* MoO2Br2(ads) on Br-precovered Mo(110) with an Br areal density of 5.3 × 10^14 cm⁻², simulation cell of 1.12 nm² in the surface plane: RPBE//rev-vdW-DF2 (remark: the same calculation in rev-vdW-DF2 missed its lab check on clean surfaces; the layer rearranges into a higher form than its reference, and a lower one may exist; it may split as it lands) change in E_ads with respect to the pristine surface (positive = less strongly bound) 2.42 eV
* H2 adsorbed on Ru(0001) precovered with 2.5 acac per nm², 1.59 nm² cell, acac: acetylacetonate: RPBE//rev-vdW-DF2 (remark: the same calculation in rev-vdW-DF2 missed its lab check on clean surfaces; it may split as it lands; the clean surface's cell may differ in width) change in E_ads with respect to the pristine surface (positive = less strongly bound) -0.19 eV
* atomic O adsorbed on Rh(111) precovered with 5.7 CO per nm², 1.57 nm² cell: RPBE//rev-vdW-DF2 (remark: the same calculation in rev-vdW-DF2 missed its lab check on clean surfaces; the clean surface's cell may differ in width) change in E_ads with respect to the pristine surface (positive = less strongly bound) 0.26 eV
* NiCp adsorbed on Al/Ni-terminated NiAl(110) precovered with 2.4 Ni(Cp) per nm², simulation cell of 1.64 nm² in the surface plane: rev-vdW-DF2 (remark: this method missed its lab check on clean surfaces; the clean surface's cell may differ in width) change in E_ads with respect to the pristine surface (positive = less strongly bound) 0.71 eV
* SiHCl2 adsorbed on Si-terminated tetragonal MoSi2(112) precovered with 4.0 N(CH3)2 per nm², simulation cell of 1.24 nm² in the surface plane: RPBE//rev-vdW-DF2 (remark: the same calculation in rev-vdW-DF2 missed its lab check on clean surfaces; an adsorbed state may be short-lived) change in E_ads with respect to the pristine surface (positive = less strongly bound) 1.70 eV
* CH2CHCH2 on CH3C-precovered Ir(111) (3.7 CH3C/nm²), simulation cell of 1.61 nm² in the surface plane: optB88-vdW//rev-vdW-DF2 (remark: the same calculation in rev-vdW-DF2 missed its lab check on clean surfaces; the clean surface's cell may differ in width) change in E_ads with respect to the pristine surface (positive = less strongly bound) 0.30 eV
* Al(CH3)3 adsorbed on Al-terminated θ-CuAl2(001) precovered with 2.2 acac per nm², 1.83 nm² cell, acac: acetylacetonate: RPBE//rev-vdW-DF2 (remark: the same calculation in rev-vdW-DF2 missed its lab check on clean surfaces; the layer has a lower arrangement that the search missed; the clean surface's cell may differ in width; it binds differently on the clean surface) change in E_ads with respect to the pristine surface (positive = less strongly bound) 0.53 eV
* iPr-dad adsorbed on Co/Si-terminated CoSi(100) precovered with 15.4 Si per nm², 1.56 nm² cell, iPr-dad: 1,4-diisopropyl-1,4-diazabutadiene: r²SCAN+rVV10//rev-vdW-DF2 (remark: the same calculation in rev-vdW-DF2 missed its lab check on clean surfaces; the surface itself rearranges; an adsorbed state may be short-lived; the energy of spin polarization is rev-vdW-DF2's; the layer is metastable; the slab's lower magnetic state isn't used) change in E_ads with respect to the pristine surface (positive = less strongly bound) 0.23 eV